First-principles data

formula; space group; case; theory; remark; result
AgFe2GaTe4; I-42m; rhodium dopant on an iron site, 1 in 8; PBEsol; doubtful: the moment doesn't fit the electron count, so bands are partly filled on this k-mesh; "density of states within about 0.4 eV of the Fermi level 0.702 states/eV per atom; spin polarisation near the Fermi level -2.08 %; net spin moment of the cell 2.038 μB; largest spin moment on one atom 2.843 μB"
2H-niobium disulfide; P63/mmc; ruthenium dopant on a niobium site, 1 in 8; r2SCAN-L; -; density of states within about 0.4 eV of the Fermi level 0.441 states/eV per atom
neptunium triiodide; P63/m; (0001) surface plane, 6.8 Å film; PBEsol+SOC; not the ground state; net magnetic moment 0.93 μB per atom
Ge3Si; P21/m; neutral vacant silicon site, under +2% of biaxial strain in the (001) plane ({10-10} on the underlying hexagonal axes), 32-atom cell; PBEsol; doubtful: a label or description may not fit the structure that was computed; "mean outward shift of the defect site's first shell of neighbours -0.539 Å; largest shift of a host atom 2.018 Å"
Cs3CdBr5; I4/mcm; neutral vacant cesium site (10-fold site), 36-atom cell, from the pure elements; LDA; doubtful: it includes the strain energy of another functional's geometry; formation energy 4.83 eV
Ta10W8CoRu; I4/mmm; -; r2SCAN; -; "density 17.36 g/cm³; mean distance to the nearest neighbour 2.768 Å; lattice constant a 4.534 Å; lattice constant c 32.02 Å; mean distance from Ru to its 8 nearest neighbours 2.742 Å; mean distance from Co to its 8 nearest neighbours 2.742 Å"
La2NiSb; Pnma; (010) surface plane, 11.2 Å film; SevenNet-0 (machine-learned potential); -; surface energy 0.73 J/m²
MgYPt2; Fm-3m; -; r2SCAN; -; lattice constant a 6.689 Å